First-principles data

When Pb-doped β-Ga2O3 (C2/m, 4.17% of Ga sites substituted, 1.6×10²¹ cm⁻³) (periodic array of neutral dopants, site beside 6 O, at the undoped r2SCAN lattice, a competing form, moved to the site beside 4 O, site symmetry m) is calculated with r2SCAN (remark: not checked against measurements), the energy relative to the preferred form with site symmetry m is 0.26 eV, the average Pb nearest-neighbor distance is 2.109 Å, the smallest first-neighbour distance around lead is 2.093 Å, the longest bond length around Pb is 2.134 Å, the distance of Pb from the ideal lattice position is 0.03 Å and the M_tot per dopant is 0.93 Bohr magnetons. We ran r2SCAN on anatase TiO2 (I41/amd) with Cl at 3.12% of the O positions and a dopant density of 1.8 × 10²¹ /cm³ (periodic array of neutral dopants, at the undoped r2SCAN lattice, a competing form, site symmetry mm2) (remark: not checked against measurements) and found that its energy relative to the preferred form with site symmetry m is 0.48 eV, its average Cl nearest-neighbor distance is 2.279 Å, its smallest first-neighbour distance around chlorine is 2.171 Å, its longest bond length around Cl is 2.496 Å and its distance of Cl from the ideal lattice position is 0.38 Å. When 4H-SiC (P63mc) with O on 1.56% of the C sites (7.6×10²⁰ cm⁻³) (periodic array of neutral dopants, site beside 4 Si (quasi-cubic), at the undoped r2SCAN lattice, second-lowest competing form, site symmetry m) is calculated with r2SCAN (remark: not checked against measurements), the energy relative to the preferred form with site symmetry m is 0.18 eV, the average O nearest-neighbor distance is 2.020 Å, the smallest first-neighbour distance around oxygen is 1.791 Å, the longest bond length around O is 2.627 Å and the distance of O from the ideal lattice position is 0.57 Å. We ran r2SCAN on InGaZnO4 (R3m) with B on 25% of the Zn sites (3.1×10²¹ cm⁻³) (crystal with Ga and Zn in separate layers, periodic array of neutral dopants, at the undoped r2SCAN lattice, a competing form, site symmetry 3m) (remark: not checked against measurements) and found that its energy relative to the preferred form with site symmetry m is 0.17 eV, its average B nearest-neighbor distance is 1.545 Å, its smallest first-neighbour distance around boron is 1.529 Å, its longest bond length around B is 1.551 Å and its distance of B from the ideal lattice position is 0.05 Å.